First-principles data

Compound  Case  Theory  Remark  Lower limit of log10 of the uptake rate on Cu(111) over that on chlorinated Si3N4 (150 °C)  Lower limit of log10 of the uptake rate on Cu(111) over that on chlorinated Si3N4 (250 °C)  Lower limit of log10 of the uptake rate on Cu(111) over that on chlorinated Si3N4 (350 °C)  Upper limit of log10 of the uptake rate on Cu(111) over that on chlorinated Si3N4 (150 °C)  Upper limit of log10 of the uptake rate on Cu(111) over that on chlorinated Si3N4 (250 °C)  Upper limit of log10 of the uptake rate on Cu(111) over that on chlorinated Si3N4 (350 °C)
bare Cu(111) versus β-Si3N4(0001) with 6.0 Cl and 6.0 NH per nm²  initial uptake of HfCl4 with no inhibitor, precursor at 10 Pa  transition-state theory on r²SCAN+rVV10 (no better than guessing on published processes)  this method missed its lab check on sticking probabilities; first steps on ideal surfaces, not a film's selectivity; the limits are for a further step that takes 1 s or no time; this approach missed its lab check on selectivity; uptake on chlorinated Si3N4 may be too low  41.4  31.2  24.3  44.4  36.7  31.5